Calculated properties

* iridium cobalt silicide IrCoSi2 (P21), +3.6% (001) biaxial strain: MACE-MPA-0+D3(BJ) (machine-learned potential) cell volume per atom 12.2 Å³ per atom